Calculated properties

Compound  Symmetry  Case  Method  Remark  Result
CaO  Fm-3m, #225  (001)[110] shear loading, all other σij = 0  RPBE  -  true shear stress (at 1.4% shear strain) 1.03 GPa; true shear stress (at 3.5% shear strain) 2.57 GPa; true shear stress (at 7% shear strain) 5.02 GPa; true shear stress (at 10.5% shear strain) 7.26 GPa; true shear stress (at 14% shear strain) 9.17 GPa; true shear stress (at 17.5% shear strain) 10.7 GPa
TiAl3  I4/mmm, #139  D022 structure, shear on the (001) plane in the [110] direction, remaining stresses relaxed to zero  r²SCAN  -  true shear stress (at 1.4% shear strain) 1.47 GPa; true shear stress (at 3.5% shear strain) 3.66 GPa; true shear stress (at 7% shear strain) 7.20 GPa; true shear stress (at 10.5% shear strain) 10.3 GPa; true shear stress (at 14% shear strain) 12.9 GPa; true shear stress (at 17.5% shear strain) 15.0 GPa
RhSi  P2_13, #198  B20 structure, shear on the (001) plane in the [110] direction, all other stress components relaxed to zero  GGA-PBEsol  -  true shear stress (at 21% shear strain) 16.1 GPa; true shear stress (at 24.5% shear strain) 15.5 GPa
AlN  F-43m, #216  (111)[11-2] shear loading, all other σij = 0  GGA-PBEsol  -  true shear stress (at 1.4% shear strain) 1.10 GPa; true shear stress (at 3.5% shear strain) 2.59 GPa; true shear stress (at 7% shear strain) 4.63 GPa; true shear stress (at 10.5% shear strain) 6.18 GPa; true shear stress (at 14% shear strain) 7.33 GPa; true shear stress (at 17.5% shear strain) 8.17 GPa
BAs  F-43m, #216  (111)[1-10] shear loading, all other σij = 0  r²SCAN  -  true shear stress (at 21% shear strain) 20.1 GPa; true shear stress (at 24.5% shear strain) 21.5 GPa; true shear stress (at 28% shear strain) 22.5 GPa; true shear stress (at 31.5% shear strain) 22.7 GPa; true shear stress (at 35% shear strain) 22.3 GPa; true shear stress (at 38.5% shear strain) 20.8 GPa
CoSi2  Fm-3m, #225  CaF2-type, under pure shear stress on (110) along [001]  r²SCAN  past the first instability in r2SCAN  true shear stress (at 14% shear strain) 9.45 GPa
Mo2C  Pbcn  ζ-Fe2N-type structure, axes a < c < b, in shear on (100) along [001], other stresses relaxed  r²SCAN  -  true shear stress (at 17.5% shear strain) 20.9 GPa; true shear stress (at 19.2% shear strain) 20.8 GPa; true shear stress (at 21% shear strain) 20.1 GPa
Ag3Sn  Pmmn  D0a structure, axes b < c < a, in shear on (001) along [010], other stresses relaxed  GGA-PBEsol  -  true shear stress (at 1.4% shear strain) 0.48 GPa; true shear stress (at 3.5% shear strain) 1.15 GPa; true shear stress (at 7% shear strain) 2.08 GPa; true shear stress (at 8.8% shear strain) 2.43 GPa; true shear stress (at 10.5% shear strain) 2.65 GPa; true shear stress (at 12% shear strain) 2.78 GPa
IrAl3  P6_3/mmc, #194  structure type Na3As, shear plane (11-20), shear direction [1-100], other σij = 0  GGA-PBEsol  -  true shear stress (at 1.4% shear strain) 0.37 GPa; true shear stress (at 3.5% shear strain) 1.06 GPa; true shear stress (at 7% shear strain) 2.45 GPa; true shear stress (at 10.5% shear strain) 3.49 GPa; true shear stress (at 14% shear strain) 5.00 GPa; true shear stress (at 17.1% shear strain) 6.25 GPa
NbSi2  P6222  C40 structure, in shear on (0001) along [-12-10], other stresses relaxed  r²SCAN  -  true shear stress (at 21% shear strain) 23.2 GPa; true shear stress (at 21.4% shear strain) 23.1 GPa; true shear stress (at 21.9% shear strain) 23.0 GPa; true shear stress (at 22.3% shear strain) 22.8 GPa; true shear stress (at 22.8% shear strain) 21.6 GPa; true shear stress (at 24.5% shear strain) 6.65 GPa
ZrO2  Pca2_1, #29  polar orthorhombic, axes b < c < a, shear on the (001) plane along [100], other stress components relaxed  r²SCAN  -  true shear stress (at 1.4% shear strain) 1.18 GPa; true shear stress (at 3.5% shear strain) 2.84 GPa; true shear stress (at 5.2% shear strain) 4.00 GPa; true shear stress (at 6.1% shear strain) 4.41 GPa; true shear stress (at 6.5% shear strain) 4.50 GPa; true shear stress (at 7% shear strain) 4.39 GPa
GaSb  F-43m, #216  constant hydrostatic P = −2 GPa, (111)[11-2] shear, other σij relaxed, stress and strain referenced to the state under P alone  RPBE  -  true shear stress (at 42% shear strain) 3.48 GPa
Be  P6_3/mmc, #194  (0001)[2-1-10] shear loading, all other σij = 0  GGA-PBEsol  -  true shear stress (at 17.5% shear strain) 19.6 GPa; true shear stress (at 19.2% shear strain) 19.1 GPa; true shear stress (at 21% shear strain) 17.9 GPa
TiSi2  Cmcm, #63  C49-type, a < c < b, sheared along [100] on (001), with the other five stress components relaxed  RPBE  -  true shear stress (at 1.4% shear strain) 1.79 GPa; true shear stress (at 3.5% shear strain) 4.42 GPa; true shear stress (at 7% shear strain) 8.51 GPa; true shear stress (at 10.5% shear strain) 12.1 GPa; true shear stress (at 14% shear strain) 14.7 GPa
CeO2  Fm-3m  fluorite-type structure, in shear on (001) along [100], other stresses relaxed  GGA-PBEsol  past the first instability in r2SCAN  true shear stress (at 49% shear strain) 16.6 GPa
TiAl  P4/mmm  L10 structure, in shear on (110) along [1-10], other stresses relaxed  RPBE  -  true shear stress (at 1.4% shear strain) 0.58 GPa; true shear stress (at 3.5% shear strain) 1.38 GPa; true shear stress (at 7% shear strain) 2.59 GPa; true shear stress (at 10.5% shear strain) 3.87 GPa; true shear stress (at 14% shear strain) 5.09 GPa; true shear stress (at 17.5% shear strain) 6.05 GPa